Simulation summary

Within Hartree-Fock, LuScAs₂O₈ (I-4) is found to have a transverse wave speed cT in a polycrystalline solid of 3.716 km s⁻¹ and an elastic Debye temperature θD of 555.3 K.
Within DFT (PBEsol), Ba₂ZnNAs (P2₁/m) is found to have a transverse wave speed cT in a polycrystalline solid of 2.070 km s⁻¹ and an elastic Debye temperature θD of 234.2 K.
Cs₄AuBr₃ (Cmmm) was studied in DFT (PBEsol), where its transverse wave speed cT in a polycrystalline solid equals 1.119 km s⁻¹ and its elastic Debye temperature θD equals 103.6 K.
Cd₃SbClI₂ (Pm) was studied in HSE12s, where its transverse wave speed cT in a polycrystalline solid equals 1.223 km s⁻¹ and its elastic Debye temperature θD equals 120.0 K.
Within HSE06 hybrid DFT, Lu3InC6N12 (R3) is found to have a transverse wave speed cT in a polycrystalline solid of 2.547 km s⁻¹ and an elastic Debye temperature θD of 344.6 K.
KRbMgZn₂Se₄ (Cm) was studied in DFT (PBEsol), where its transverse wave speed cT in a polycrystalline solid equals 1.978 km s⁻¹ and its elastic Debye temperature θD equals 223.6 K.
ordered Si₀.₇₅Ge₀.₂₅O₂ (C2) was studied in r2SCAN meta-GGA, where its transverse wave speed cT in a polycrystalline solid equals 3.595 km s⁻¹ and its elastic Debye temperature θD equals 472.8 K.
Within MACE-MPA-0 (machine-learned potential), TiV₂Rh₉ (P-3m1) is found to have a transverse wave speed cT in a polycrystalline solid of 3.577 km s⁻¹ and an elastic Debye temperature θD of 490.8 K.
Sn₂HfSiO₈ (Cmmm) was studied in DFT (PBEsol), where its transverse wave speed cT in a polycrystalline solid equals 3.923 km s⁻¹ and its elastic Debye temperature θD equals 583.9 K.
Sr3AgPd2Zn3Ga3 (Cm) was studied in PET-MAD-S 1.6 (machine-learned potential), where its transverse wave speed cT in a polycrystalline solid equals 1.958 km s⁻¹ and its elastic Debye temperature θD equals 229.2 K.
AgAuGa2Se4 (P2/m) was studied in MACE-MPA-0+D3(BJ) (machine-learned potential), where its transverse wave speed cT in a polycrystalline solid equals 0.995 km s⁻¹ and its elastic Debye temperature θD equals 108.8 K.
Within MACE-MPA-0 (machine-learned potential), Cu₂AlGa₃O₈ (R-3m) is found to have a transverse wave speed cT in a polycrystalline solid of 3.128 km s⁻¹ and an elastic Debye temperature θD of 478.0 K.